Computed values

C₂TiW in P-6m2, cell parameters taken from WMoC₂ by r²SCAN => in-plane ρλ product 11.76 10⁻¹⁶ Ω m², product of resistivity and electron mean free path along the c direction 11.23 10⁻¹⁶ Ω m²
Ca2N in R-3m, +1.5% biaxial strain in the (0001) plane by r²SCAN => in-plane ρλ product 22.65 10⁻¹⁶ Ω m², product of resistivity and electron mean free path along the c direction 320.9 10⁻¹⁶ Ω m², strain energy 4.417 meV per atom, average of the two in-plane principal stresses (tension taken as positive) 1.933 GPa